First-principles data

With r2SCAN+rVV10, we obtain for Al4As3Sb [R3m] a conduction-band effective mass of 0.32 m₀.